DFT results

According to vdW-DF-C09, Ag2H6SeSO10 in #1 (fixed Na2H6SeSO10 cell) has an electron effective mass of 0.60 m_e.
At the PBEsol level, BaTeF$_{6}$ in Fdd2, #43 shows an electron effective mass of 3.42 m_e.
At the PBEsol level, AlZnInO4 in R3m (on the lattice of ScZnInO4) shows an electron effective mass of 0.21 m_e.
At the PBE+D3 level, Al$_{3}$PAs$_{2}$ in P3m1, #156 (cell parameters taken from Ga$_{3}$PAs$_{2}$) shows an electron effective mass of 0.33 m_e.
At the PBE level, AlSb in F-43m (remark: doubtful) shows an electron effective mass of 0.17 m_e. Experimentally, it has an electron mass of 0.4 m_e (zincblende).
According to PBEsol, Cd3SeTe2 in Imm2 (+1.5% biaxial strain in the (001) plane) has an electron effective mass of 0.05 m_e.
At the PBEsol level, AlGaN2 in Cm shows an electron effective mass of 0.24 m_e.
At the r2SCAN level, ordered InP$_{0.8}$As$_{0.2}$ in I-4m2, #119 (-0.75% isotropic strain within the (001) plane) shows an electron effective mass of 0.06 m_e.
At the PBE level, ZnTe (+3.6% isotropic strain within the (001) plane) shows an electron effective mass of 0.07 m_e. Measurements on unstrained ZnTe (F-43m) find an electron mass of 0.12 m_e (weighted average over directions).
At the r2SCAN+SOC level, BaPbHf$_{2}$O$_{6}$ in P4/mmm, #123 shows an electron effective mass of 1.04 m_e.
At the PBEsol level, ordered Mg$_{0.25}$Cd$_{0.75}$S$_{0.5}$Se$_{0.5}$ in P3m1, #156 shows an electron effective mass of 0.11 m_e.
At the LDA level, wurtzite SiC (-1.5% isotropic strain within the (0001) plane) shows an electron effective mass of 0.35 m_e. As measured, unstrained SiC (alpha, wurtzite, P63mc) has an electron mass of 0.6 m_e (300 K).
According to r2SCAN+rVV10, cubic RuO$_{4}$ has an electron effective mass of 2.17 m_e.
At the PBE+D3(BJ) level, K$_{5}$Sr$_{2}$As$_{3}$ in I4/mmm, #139 (remark: doubtful: the gap is so narrow that the bands may be inverted) shows an electron effective mass of 0.12 m_e.
According to PBEsol, YInGeSiO7 in P1 (+1% biaxial strain in the (001) plane) has an electron effective mass of 0.39 m_e.
According to PBE, B$_{2}$NP in P3m1, #156 has an electron effective mass of 0.42 m_e.